Simulation summary

Cd2OS (space group I-42d, No. 122) by HSE06 → ΔE_f -0.86 eV/atom
NaZn2AlS4 (space group I-42m) by r²SCAN → ΔE_f -1.15 eV/atom
RbInSn2Se6 (space group P1, No. 1) by r²SCAN+rVV10 → ΔE_f -0.70 eV/atom
Yb3Al2O5F2 (space group I4/mmm) by r²SCAN → ΔE_f -3.39 eV/atom
Cs3NiO4 (space group I-42m, No. 121) by r²SCAN → ΔE_f -1.11 eV/atom
MoGeSi (space group P4/nmm, No. 129) by r²SCAN → ΔE_f -0.27 eV/atom
Lu2BeZrO6 (space group Cmc21, No. 36) by HSE06 → ΔE_f -3.44 eV/atom
CrB3S6 (space group R-3) by r²SCAN → ΔE_f -0.53 eV/atom
YMg2Ga (space group Cmcm) by r²SCAN → ΔE_f -0.32 eV/atom
CrOCl2 (space group Immm, No. 71) by r²SCAN+U → ΔE_f -1.38 eV/atom
NH4PBr4 (space group P-1, No. 2) by r²SCAN+D4 → ΔE_f -0.48 eV/atom
Ag3F2 (space group R-3, No. 148) by HSE06 → ΔE_f -0.84 eV/atom
Rb2NaBa2BiI4 (space group P2/m, No. 10) by r²SCAN → ΔE_f -1.60 eV/atom
RbTl4F5 (space group I4/m, No. 87) by HSEsol → ΔE_f -1.85 eV/atom
MgBe2(PO4)2 (space group C2, No. 5) by r²SCAN+U → ΔE_f -2.84 eV/atom
TmAgTe2 (space group R-3m, No. 166) by HSEsol → ΔE_f -1.00 eV/atom